| formula | symmetry | case | method | remark | enthalpy of formation [eV atom⁻¹] | experiment |
|---|---|---|---|---|---|---|
| ordered Ga0.5Al0.5N | P3m1 | P3m1 order with 33% unlike pairs | MACE-MPA-0 (machine-learned potential) | - | -0.99 | - |
| NbO2 | Fm-3m | - | DFT-r2SCAN | - | -2.59 | NbO2 (I41/a): formation enthalpy = -796.2 kJ/mol (298 K) |
| InCuO | P4322 | - | DFT-PBE | doubtful: it includes the strain energy of another functional's geometry | -0.43 | - |
| VW4GeSi9 | I4mm | - | DFT-PBE | - | -0.31 | - |
| CoRh2 | Fm-3m | - | optB88-vdW | doubtful: it includes the strain energy of another functional's geometry | 0.50 | - |
| Ga7P2As5 | R3m | - | SevenNet-l3i5 (machine-learned potential) | - | -0.36 | - |
| ordered In0.25Ga0.75Se | P3m1 | - | DFT (LDA) | - | -0.53 | - |
| MnInGaO4 | R3m | - | DFT-r2SCAN | not the ground state; doubtful: it includes the strain energy of another functional's geometry | -1.92 | - |
| ordered AlSb0.75P0.25 | Amm2 | Ima2 order | DFT-PBE | doubtful: it includes the strain energy of another functional's geometry | -0.23 | - |
| ordered WS1.5Te0.5 | Pmc21 | - | r2SCAN+rVV10 | doubtful: it includes the strain energy of another functional's geometry | -0.71 | - |
| Ba2ZrTiO6 | P4/mmm | - | DFT-PBE | - | -3.18 | - |
| WRu3O8 | P2/m | - | DFT-PBEsol | - | -1.38 | - |